Calculated properties

Zr₂RhPt (Amm2, #38) by r²SCAN => Zr 4d projected DOS at the Fermi level (states/eV per Zr atom) 0.97, Rh 4d projected DOS at the Fermi level (states/eV per Rh atom) 0.25, Pt 5d projected DOS at the Fermi level (states/eV per Pt atom) 0.15